coplanar O_Te–V_Te defect pair in 2D 2H-MoTe2 (free-standing monolayer) | HSE (remark: such sites, shapes and spins missed their lab check) | nearest-neighbor distance of the O atom (to Mo) in the -1 charge state: 2.02 Å | atomic charge of O by Bader partitioning, total charge -1: -1.13 e | nearest-neighbor distance of the O atom (to Mo) in the -2 charge state: 2.03 Å | atomic charge of O by Bader partitioning, total charge -2: -1.13 e